DFT results

We ran HSE06 hybrid DFT on the (11-20) Ca2Ni3CuSi2 surface [No. 156] (7.9 Å film) (remark: doubtful) and found that its density of electronic states g(E) within roughly 0.2 eV on either side of the Fermi level is 0.463 states/eV per atom.
We ran rVV10 on a nanosheet of Li2OsCl6 [No. 148] (1 layer) and found that its density of electronic states g(E) within roughly 0.2 eV on either side of the Fermi level is 0.712 states/eV per atom, its DOS spin polarization near E_F is -100 % and its largest local magnetic moment (spin contribution) is 1.285 Bohr magnetons.
We ran HSEsol on the (11-20) Mo2CoNi2Si4 surface [No. 164] (3.8 Å film) and found that its density of electronic states g(E) within roughly 0.2 eV on either side of the Fermi level is 0.412 states/eV per atom.
When the (110) Ca3Zn2Ge4 surface [No. 12] (11.7 Å film) is calculated with SG4, the density of electronic states g(E) within roughly 0.2 eV on either side of the Fermi level is 0.311 states/eV per atom.
When the (100) CaMnRuSi2 surface [No. 119] (4.0 Å film) is calculated with HSE06 hybrid DFT, the density of electronic states g(E) within roughly 0.2 eV on either side of the Fermi level is 0.399 states/eV per atom, the DOS spin polarization near E_F is 33.74 % and the largest local magnetic moment (spin contribution) is 4.212 Bohr magnetons.
We ran DFT (PBEsol) on the (110) RuPtNiAl3 surface [No. 99] (4.3 Å film) and found that its density of electronic states g(E) within roughly 0.2 eV on either side of the Fermi level is 0.730 states/eV per atom.
When the (110) AuBi surface [No. 225] (18.6 Å film) is calculated with v2-sregTM, the density of electronic states g(E) within roughly 0.2 eV on either side of the Fermi level is 0.496 states/eV per atom.
When the (11-20) Sr3Ni3Ga4 surface [No. 160] (10.3 Å film) is calculated with r²SCAN+rVV10, the density of electronic states g(E) within roughly 0.2 eV on either side of the Fermi level is 0.694 states/eV per atom.